| crystal | symmetry | functional | result |
|---|---|---|---|
| TlLaGeS₄ | P2₁/m, monoclinic | r2SCAN+rVV10 | electron density of states mass 0.74 m_e; effective density of conduction states at 300 K 1.6e+19 per cm³; distance to the next conduction band 0.55 eV; hole mass 0.88 m_e; hole density of states mass 2.1 m_e; effective density of valence states at 300 K 7.7e+19 per cm³ |
| CaAl₂TiO₆ | C2/c, monoclinic | r2SCAN meta-GGA | field gradient Vzz (Ca) 3.74 ×10²¹ V/m²; field gradient's asymmetry (Ca) 0.49; quadrupole coupling size (Ca) 3.69 MHz; highest NQR line (Ca) 0.772 MHz; field gradient Vzz (Al) -1.10 ×10²¹ V/m²; field gradient's asymmetry (Al) 0.34 |
| Sc2GaGe | P21/m | r2SCAN meta-GGA | electrons per atom (filled shells, Sc 3d) 1.8; band centre from the Fermi level (filled shells, Sc 3d) -1.58 eV; electrons per atom (filled shells, Ga 4s) 1.2; band centre from the Fermi level (filled shells, Ga 4s) -6.44 eV; electrons per atom (filled shells, Ga 4p) 2.5; band centre from the Fermi level (filled shells, Ga 4p) -2.48 eV |
| Ti₅AlTe₂ | I4/mcm, tetragonal | r2SCAN meta-GGA | electrons per atom (filled shells, Te 5p) 4.3; band centre from the Fermi level (filled shells, Te 5p) -5.17 eV |
| Sc2NbZn6 | P6/mmm | r2SCAN meta-GGA | electrons per atom (filled shells, Sc 3d) 2.2; band centre from the Fermi level (filled shells, Sc 3d) -1.78 eV; electrons per atom (filled shells, Nb 4d) 4.9; band centre from the Fermi level (filled shells, Nb 4d) -1.74 eV; electrons per atom (filled shells, Zn 3d) 9.9; band centre from the Fermi level (filled shells, Zn 3d) -7.36 eV |
| C₁₅H₁₃Br₂ClN₂O₃ | P1̄, triclinic | r2SCAN+rVV10 | electron effective mass 3.20 m_e |
| NaSr3RhO6 | R-3c | r2SCAN meta-GGA | elastic constant (C11) 176 GPa; elastic constant (C12) 80.9 GPa; elastic constant (C13) 58.0 GPa; elastic constant (C33) 184 GPa; elastic constant (C44) 51.7 GPa; elastic constant (C14) -3.4 GPa |
| Y7Co6Al7 | P4/mbm | r2SCAN meta-GGA | mean Bader basin volume (Y) 16.2 Å³; mean Bader basin volume (Co) 23.8 Å³; mean Bader basin volume (Al) 16.7 Å³ |
| Sm₂AlGe₆ | C2/m, monoclinic | r2SCAN meta-GGA | nearest neighbours (Ge–Ge) 2.48 Å; nearest neighbours (Al–Ge) 2.51 Å; nearest neighbours (Sm–Ge) 3.09 Å |
| Ca₂Pt₆ZnB | R3̄m, rhombohedral | r2SCAN meta-GGA | interband ε2 (3 eV) 13; interband ε2 (5 eV) 5.5 |
| MgNi3In2 | P6/mmm | r2SCAN meta-GGA | permittivity at 633 nm (ε1) -6.6; permittivity at 633 nm (ε2) 10 |
| C₇H₁₆AgN₃O₄ | P1̄, triclinic | HSE06 hybrid DFT | theoretical least direct gap 5.24 eV; theoretical band gap with spin-orbit coupling 5.23 eV |
| V₂Ni₉As | P4/mmm, tetragonal | r2SCAN meta-GGA | permittivity at 633 nm (ε1) -6.8; permittivity at 633 nm (ε2) 40 |
| C₁₀H₁₂As₂Cl₄O₂S₂ | P2₁/c, monoclinic | r2SCAN+rVV10 | theoretical least direct gap 2.80 eV |
| ScNbAs | P4/nmm | r2SCAN meta-GGA | shear modulus 51.5 GPa; Young's modulus 137 GPa; Poisson ratio 0.33; density 6.38 g/cm³; hydrostatic bulk modulus 132 GPa; universal anisotropy index 9.7 |
| La₃InO₃ | C2/m, monoclinic | r2SCAN meta-GGA | bulk modulus 77 GPa |